## clean (111) surface of aluminum, band of the bend of CH bonded to two C and Ru (the 6th highest in wavenumber of 6 such; 3 modes per cell) at the reacting site after the step RuCp2 → Ru(C5H5)* + C5H5*, lateral cell size 1.1 nm²
rev-vdW-DF2 results
remark: such values missed their lab check in r2SCAN+rVV10; the product may have lower forms
harmonic wavenumber (intensity-weighted mean): 769 cm-1

## 4H-silicon carbide, C-site F paired with Si-site Sc, 4H polytype, charge -1, spin 1/2, on the hexagonal site of Si and the quasi-cubic site of C, about Cs symmetry, nucleus: Si with 3 C at 1.87 to 1.94 Å, 2.84 Å from the atom with the most spin, mean of 2 alike
r2SCAN on HSE06 geometries results
remark: the isotropic part lacks core polarization
isotropic ²⁹Si hyperfine coupling a: -261 MHz
axial ²⁹Si hyperfine coupling b (A∥ = a + 2b): -26.6 MHz

## tetragonal lead titanate, Ti-site Sc, chemical potentials referenced to the elemental phases
HSE06 hybrid DFT results
remark: a hybrid suits this metal reservoir poorly; not checked against measurements
formation energy with Fermi level in mid gap: -0.06 eV
most stable charge with Fermi level in mid gap: -1 e
formation energy with Fermi level at valence band top (charge -1): 1.50 eV

## rutile germanium dioxide, Ge-site Si paired with a H interstitial defect, charge +1, Cs symmetry, atom: the defect's H, with 1 O as neighbours
r2SCAN meta-GGA results
distance H···O (to the nearest acceptor that the O-H faces): 1.94 Å
distance O···O (to the nearest acceptor that the O-H faces): 2.92 Å
angle O-H···O (to the nearest acceptor that the O-H faces): 172 degrees

## amorphous In-Ga-O with In:Ga = 1:5, O atom (bonded to 1 In and 2 Ga at 1.79 to 2.02 Å), melt-quench model no. 3, without defects
r2SCAN with semicore states results
remark: such values missed their lab check; a learned potential made the glass
quadrupole coupling C_Q of ¹⁷O: 5.82 MHz

## bond scission of adsorbed Al(CH2CHCH2)(CH3)2 that gives Al(CH3)2* and CH2CHCH2* on the Al-terminated (100) surface of NiAl
RPBE//rev-vdW-DF2 results
remark: no saddle was found on the path; further bonds break past the saddle
energy of the proposed path's top above the adsorbed reactant: 0.10 eV
energy of the proposed path's top relative to the gas-phase reactant: -1.28 eV

## a single Pd adatom on Si(111), with one F on each top Si atom
transition-state theory on rev-vdW-DF2 with r2SCAN+rVV10's prefactor results
remark: the same calculation in r2SCAN+rVV10 missed its lab check on barriers; the adatom is metastable, as it's lower once it enters or rearranges the surface; it lies within the top layers, so is no ordinary adatom; the saddle lies beneath the surface; an idealized termination
rate per path of hopping in the easiest direction (25 °C): 1.6e+09 s⁻¹
rate per path of hopping in the easiest direction (100 °C): 7.1e+09 s⁻¹
rate per path of hopping in the easiest direction (250 °C): 3.9e+10 s⁻¹
rate per path of hopping in the easiest direction (400 °C): 1e+11 s⁻¹

## orthorhombic AlLu2Ni2 [#71]
HSE06 hybrid DFT results
remark: not checked against measurements
product ρλ of resistivity and mean free path (constant mean free path, along a): 9.24 ×10⁻¹⁶ Ω m²
product ρλ of resistivity and mean free path (constant mean free path, along b): 30.8 ×10⁻¹⁶ Ω m²
product ρλ of resistivity and mean free path (constant mean free path, along c): 13.4 ×10⁻¹⁶ Ω m²
product ρλ of resistivity and mean free path (constant mean free path, averaged over directions): 13.9 ×10⁻¹⁶ Ω m²

## wurtzite GaN [P63mc], B on Ga's site next to Mn on Ga's site, charge +2, spin 1, about Cs symmetry, nucleus: Ga with 4 N at 1.93 to 2.01 Å, 3.18 Å from the atom with the most spin, mean of 2 alike
PBEsol on HSE06 geometries results
remark: the isotropic part lacks core polarization
isotropic ⁶⁹Ga hyperfine coupling a: 30.8 MHz
axial ⁶⁹Ga hyperfine coupling b (A∥ = a + 2b): 2.75 MHz

## a-InGaZnO (In:Ga:Zn = 1:3:6), O atom (bonded to 1 Ga and 3 Zn; 3.39 Å from the defect) at an O vacancy holding one H (charge -1; as H on metal; the missing O was bonded to 4 Zn; nearest metals Zn at 1.6 Å, Zn at 1.8 Å, Zn at 1.8 Å, Zn at 2.3 Å and Zn at 3.1 Å)
r2SCAN meta-GGA results
remark: not checked against measurements; a learned potential made the glass; metals trap two of the electrons, and in HSE06 such forms are almost never as stable as charge +1; without the cell's charged background, about 0.2 eV higher per unit of positive charge; with the core hole its sign may differ
initial-state O 1s binding-energy shift (relative to its element's mean in the defect-free film): 0.57 eV
initial-state O 1s binding-energy shift (relative to the same atom without the defect): -0.16 eV

## one Sc atom on free-standing monolayer h-BN with a Stone-Wales defect
HSE06+rVV10 on r2SCAN+rVV10 geometries results
remark: the same calculation in r2SCAN+rVV10 missed its lab check
binding energy (at its deepest site, against the free atom, positive if bound): 4.42 eV
energy relative to an adatom on the pristine sheet (at its deepest site): -4.13 eV

## the gas-phase abstraction RuOF4 + GeH3 → RuOF3 + GeH3F
PBE0-D3(BJ)//ωB97X-D3(BJ) results
remark: the same calculation in ωB97M-V missed its lab check on transition metals' reaction enthalpies
reaction enthalpy at 298 K: -238.9 kJ/mol

## a single Co adatom on Cu(111) with Ta in a quarter of its top layer
GGA-PBEsol results
remark: the same calculation in r2SCAN+rVV10 missed its lab check on metal adatoms; the adatom is metastable, as it's lower once it enters or rearranges the surface; functionals disagree on its spin; the added element's arrangement is assumed
adsorption energy from the free atom (negative if bound): -4.431 eV

## clean (10-10) surface of AlN, surface Al atom (bonded to 3 N, and to Xe of the adsorbate; 0.1 Å below the adsorbate-free surface's top heavy atom) beside reacted XeF2 (split into Xe (on Al) and 2 × F (on Al)), areal coverage of 1.08 per square nanometer
PBEsol ΔSCF on r2SCAN+rVV10 geometries results
remark: its lab check passed, but had no case like this; its calibration, in a metal, may not carry over; other products may be lower
core-level Al 2p3/2 binding energy (from the vacuum level of the adsorbate-free surface, calibrated to one measured line): 78.07 eV

## hexagonal Ti5Si3 (pentatitanium trisilicide) [#193], S(i) diffusion, at the energy maximum along the 3D migration pathway, 2 Si and 5 Ti around S, host Si pushed off regular sites
r2SCAN meta-GGA results
remark: rough, from a coarse k-mesh
relaxation volume: 18.1 Å³

## Ge(111), with one H on each top Ge atom, etch step (*Ge)GeH(OH)2 + HF(g) + H2O(g) → *GeH + GeHF(OH)2(g) + H2O(g) (HF breaking the last Ge-Ge back bond, with H2O as the proton's relay), 1.25 nm² cell
transition-state theory on HSE06-D3(BJ)//r2SCAN+rVV10 with a ωB97M-V cluster correction results
remark: r2SCAN+rVV10 missed its lab check on barriers; this method's largest rise lies between other states
log10 of the rate constant of crossing the barrier in s⁻¹ (from the adsorbed state, 25 °C): -15.4
log10 of the rate constant of crossing the barrier in s⁻¹ (from the adsorbed state, 250 °C): -3.2
log10 of the rate constant of crossing the barrier in s⁻¹ (from the adsorbed state, 600 °C): 3.3